Interstitial Ru in Ni2Al3 [P-3m1] was studied in PBEsol (remark: not checked against measurements), where its E_f − E_f,min for Ru sites, Ni-rich limit bounded by zero native defect formation energy equals 0.00 eV, its E_f − E_f,min for Ru sites, Al-rich limit bounded by zero native defect formation energy equals 0.15 eV and its relative formation energy of Ru (most stable site = 0) at chemical potentials midway between the two limits equals 0.00 eV.
Within PBEsol, Ru on Zr's site in Al3Zr [I4/mmm] (D023 structure) (remark: not checked against measurements) is found to have an E_f − E_f,min for Ru sites, Al-rich limit bounded by zero native defect formation energy of 0.00 eV, an E_f − E_f,min for Ru sites, Zr-rich limit bounded by zero native defect formation energy of 1.95 eV and a relative formation energy of Ru (most stable site = 0) at chemical potentials midway between the two limits of 0.22 eV.